{"compound": "monoclinic ordered Mg0.5Cd0.25Zn0.25S", "space_group": "Cm", "method": "PET-OMAD-S (machine-learned potential)", "G_VRH [GPa]": 19.20, "Young's modulus (Voigt–Reuss–Hill average) [GPa]": 52.10, "Poisson's ratio (Voigt–Reuss–Hill average)": 0.357, "isotropic aggregate VP [km/s]": 5.097, "shear sound speed (polycrystalline) [km/s]": 2.407, "ΘD (elastic) [K]": 286.9}
{"compound": "CsLiTeBr6", "space_group": "P312", "method": "PBEsol", "G_VRH [GPa]": 4.51, "Young's modulus (Voigt–Reuss–Hill average) [GPa]": 11.94, "elastic constant C11 [GPa]": 19.33, "elastic constant C12 [GPa]": 8.45, "elastic constant C13 [GPa]": 8.31, "elastic constant C33 [GPa]": 14.43}
{"compound": "Mg6Bi2N", "space_group": "Fm-3m", "method": "PET-MAD-S 1.6 (machine-learned potential)", "G_VRH [GPa]": 21.52, "Young's modulus (Voigt–Reuss–Hill average) [GPa]": 56.67, "elastic constant C11 [GPa]": 80.34, "elastic constant C12 [GPa]": 37.03, "elastic constant C44 [GPa]": 21.44, "Poisson's ratio (Voigt–Reuss–Hill average)": 0.317}
{"compound": "Cd4HgSeTe4", "space_group": "Imm2", "method": "Stillinger-Weber (force field)", "G_VRH [GPa]": 19.68, "Young's modulus (Voigt–Reuss–Hill average) [GPa]": 51.36, "Poisson's ratio (Voigt–Reuss–Hill average)": 0.305, "isotropic aggregate VP [km/s]": 3.337, "shear sound speed (polycrystalline) [km/s]": 1.767, "ΘD (elastic) [K]": 183.9}
{"compound": "HgZnSeTe", "space_group": "Pmn21", "method": "Stillinger-Weber (force field)", "G_VRH [GPa]": 21.30, "Young's modulus (Voigt–Reuss–Hill average) [GPa]": 56.88, "Poisson's ratio (Voigt–Reuss–Hill average)": 0.335, "isotropic aggregate VP [km/s]": 3.488, "shear sound speed (polycrystalline) [km/s]": 1.737, "ΘD (elastic) [K]": 191.6}
{"compound": "orthorhombic AlCaZn", "space_group": "Imm2", "method": "SevenNet-l3i5 (machine-learned potential)", "G_VRH [GPa]": 18.20, "Young's modulus (Voigt–Reuss–Hill average) [GPa]": 47.87, "Poisson's ratio (Voigt–Reuss–Hill average)": 0.315, "isotropic aggregate VP [km/s]": 4.496, "shear sound speed (polycrystalline) [km/s]": 2.338, "ΘD (elastic) [K]": 277.9}
{"compound": "tetragonal Cu2LaP2", "space_group": "P4/nmm", "method": "PET-MAD-S 1.6 (machine-learned potential)", "G_VRH [GPa]": 38.16, "Young's modulus (Voigt–Reuss–Hill average) [GPa]": 101.0, "elastic constant C11 [GPa]": 125.9, "elastic constant C12 [GPa]": 74.34, "elastic constant C13 [GPa]": 78.92, "elastic constant C33 [GPa]": 149.0}
{"compound": "rhombohedral Co3Cu5", "space_group": "R-3m", "method": "MEAM (force field)", "G_VRH [GPa]": 62.06, "Young's modulus (Voigt–Reuss–Hill average) [GPa]": 167.0, "elastic constant C11 [GPa]": 281.6, "elastic constant C12 [GPa]": 134.9, "elastic constant C13 [GPa]": 128.8, "elastic constant C33 [GPa]": 275.5}
{"compound": "MgZn3SeTe3", "space_group": "Pmm2", "method": "r²SCAN", "G_VRH [GPa]": 22.83, "Young's modulus (Voigt–Reuss–Hill average) [GPa]": 59.38, "Poisson's ratio (Voigt–Reuss–Hill average)": 0.300, "isotropic aggregate VP [km/s]": 3.974, "shear sound speed (polycrystalline) [km/s]": 2.123, "ΘD (elastic) [K]": 232.7}
{"compound": "hexagonal Cu6TaTi2", "space_group": "P6/mmm", "method": "EAM (force field)", "G_VRH [GPa]": 46.72, "Young's modulus (Voigt–Reuss–Hill average) [GPa]": 124.1, "elastic constant C11 [GPa]": 203.1, "elastic constant C12 [GPa]": 88.10, "elastic constant C13 [GPa]": 65.17, "elastic constant C33 [GPa]": 237.4}
{"compound": "Sc5PSe4", "space_group": "I4/m", "method": "PET-OMAD-S (machine-learned potential)", "G_VRH [GPa]": 47.66, "Young's modulus (Voigt–Reuss–Hill average) [GPa]": 121.2, "elastic constant C11 [GPa]": 185.0, "elastic constant C12 [GPa]": 47.80, "elastic constant C13 [GPa]": 26.30, "elastic constant C33 [GPa]": 226.4}
{"compound": "tetragonal GeRu2SiZr", "space_group": "I4mm", "method": "MACE-MPA-0 (machine-learned potential)", "G_VRH [GPa]": 47.97, "Young's modulus (Voigt–Reuss–Hill average) [GPa]": 130.5, "Γ-point frequency of the computational cell's topmost phonon branch [cm^-1]": 376.5, "formation energy referenced to the I4/mmm phases of ZrRu2Si2 and ZrRu2Ge2 [meV atom⁻¹]": 4.438, "Poisson's ratio (Voigt–Reuss–Hill average)": 0.360, "isotropic aggregate VP [km/s]": 5.256}
{"compound": "Mg5ZnS5Se", "space_group": "R3", "method": "MACE-MPA-0 (machine-learned potential)", "G_VRH [GPa]": 19.99, "Young's modulus (Voigt–Reuss–Hill average) [GPa]": 53.40, "elastic constant C11 [GPa]": 83.28, "elastic constant C12 [GPa]": 45.94, "elastic constant C13 [GPa]": 38.21, "elastic constant C33 [GPa]": 78.46}
{"compound": "tetragonal AlPd2SrZn", "space_group": "I-4m2", "method": "PET-OMat-S (machine-learned potential)", "G_VRH [GPa]": 17.63, "Young's modulus (Voigt–Reuss–Hill average) [GPa]": 48.71, "elastic constant C11 [GPa]": 87.76, "elastic constant C12 [GPa]": 48.53, "elastic constant C13 [GPa]": 64.43, "elastic constant C33 [GPa]": 90.09}
{"compound": "KNbO3", "space_group": "R-3", "method": "PBEsol", "G_VRH [GPa]": 34.23, "Young's modulus (Voigt–Reuss–Hill average) [GPa]": 89.54, "elastic constant C11 [GPa]": 184.7, "elastic constant C12 [GPa]": 95.13, "elastic constant C13 [GPa]": 33.69, "elastic constant C33 [GPa]": 85.58}
{"compound": "orthorhombic Ag2Au6Sn", "space_group": "Immm", "method": "PET-OMAD-S (machine-learned potential)", "G_VRH [GPa]": 19.56, "Young's modulus (Voigt–Reuss–Hill average) [GPa]": 55.88, "Γ-point frequency of the computational cell's topmost phonon branch [cm^-1]": 138.9, "formation energy referenced to the I4/mmm phases of Ag8Sn and Au8Sn [meV atom⁻¹]": -26.74, "Poisson's ratio (Voigt–Reuss–Hill average)": 0.428, "isotropic aggregate VP [km/s]": 3.128}